Simulation summary

Crystal & Space group & System & Functional & Theoretical minimum direct energy gap [eV] \\
\hline
Sn4S7Se & R3m & +1.5% uniaxial strain along [1-100] & PBE0@PBE & 2.424 \\